First-principles data

At the r²SCAN+D3(BJ) level, an I_{S} center in HfTaSSe3 (space group P3m1) (1/4 substitution) shows an energy of substitution of 0.1 eV. At the TASK level, a (11-20)-oriented LiTaO2 surface (space group P63/mmc) (t_film = 7.2 Å) shows an ionization potential (IP) of 2.6 eV. According to DFT-HSE06, Ti8PbSi3N4 (space group R-3m) has a calculated band-gap energy of 0.0 eV. At the WC level, V3WO8 (space group Immm) shows a density of states within about 0.4 eV of the Fermi energy of 0.459 states/eV per atom, a spin polarization P close to the Fermi level of 83.18 % and a maximum spin magnetic moment on a single atom of 1.581 Bohr magnetons. At the DFT-r2SCAN level, a (100) slab of CaAl2Se4 (thickness: approx. 7 Å, indexing: ordered cell, substitution: Te for outermost Se) shows an ionization potential (IP) of 6.2 eV. According to SevenNet-0 (machine-learned potential), the (100) surface of CaPdMnGe2 (space group I-4m2) (6.2 Å film) has an E_surf of 0.9 J/m2. According to MS0, O substituting for C (site 1 of 4) in Ta5Nb3C8 (space group R-3m) (12.5% O) has a density of states within about 0.4 eV of the Fermi energy of 0.336 states/eV per atom. According to SevenNet-0 (machine-learned potential), CsBi2F7 (space group Cmmm) has a B_0 of 42 GPa. According to DFT-HSE06, a (001)-oriented Ba2NiN2 surface (space group I4/mmm) (t_film = 12.6 Å) has an ionization potential (IP) of 2.2 eV. At the DFT-PBEsol level, a neutral Pd vacancy (11-fold site) in SrPd6Si4 (space group P-6m2) (33-atom cell, from the pure elements) shows a defect formation energy of 2.2 eV. At the WC level, a (11-20)-oriented MgZn2N2 surface (space group P-3m1) (t_film = 6.6 Å) shows a calculated band-gap energy of 0.7 eV. At the r²SCAN+SOC level, a (010)-oriented Ba2Zn2Al surface (space group C2/m) (t_film = 7.4 Å) (remark: doubtful) shows a density of states within about 0.2 eV of the Fermi energy of 0.656 states/eV per atom. According to r²SCAN+rVV10, CoI3 (space group R-3) has an atomic volume of 31 Å^3/atom. At the SevenNet-l3i5 (machine-learned potential) level, a neutral Nb_{Hf} center (site 1 of 2) in Hf2NbCr2C5 (space group R3m) (relative to the pure elements, supercell of 40 atoms) shows a defect formation energy of 0.6 eV. According to DFT-HSE06, a neutral V_{Sn} center in Rb2ThSnS4 (space group P2/m) (periodic cell with 32 atoms) has a calculated electronic gap between occupied and empty levels of 1.312 eV. At the DFT-HSE06 level, LaCrCl3F3 (space group Fmm2) shows a ρ of 2.942 g/cc, a mean NN distance of 2.120 Å, a lattice parameter a of 8.320 Å, a lattice parameter b of 10.25 Å, a c lattice constant of 9.380 Å and an average nearest-neighbor distance for fluorine atoms of 1.917 Å. According to PBEsol+D3, a two-dimensional structure of Ag2TeI6 (space group P-31m) (2-layer) has an E_vac − E_CBM of 4.4 eV. At the DFT-HSE06 level, a (100)-oriented Sc5GeSe5 surface (space group C2/m) (t_film = 5.7 Å) shows a density of states within about 0.2 eV of the Fermi energy of 0.225 states/eV per atom. At the DFT-HSE06 level, a neutral Bi vacancy in Ti6PdBi (space group Pm-3) (32-atom cell, from the pure elements) (remark: doubtful: it includes the strain energy of another functional's geometry) shows a defect formation energy of 3.8 eV. According to HSE06+D3, a two-dimensional structure of CaOBr (space group C2/m) (3-layer) (remark: doubtful) has an effective mass of electrons of 0.84 m₀. According to r²SCAN+rVV10, a sheet of Li2OsCl6 (space group R-3) (1 layer) (remark: doubtful: the run may have ended in a false, metastable or unconverged electronic or spin state) has an E_vac − E_F of 6.3 eV. At the WC level, L12 Pt3Ag (space group Pm-3m) shows a density of states within about 0.4 eV of the Fermi energy of 0.899 states/eV per atom. At the DFT-PBEsol level, a neutral Ge vacancy in GeSi7 (space group Pmn21) (32-atom cell, Si-rich) shows a defect formation energy of 3.0 eV. According to DFT-PBEsol, a (11-20)-oriented IrCo2 surface (space group P-6m2) (t_film = 3.9 Å) (remark: not the ground state) has a net magnetic moment μ of 1.3 μ_B/atom.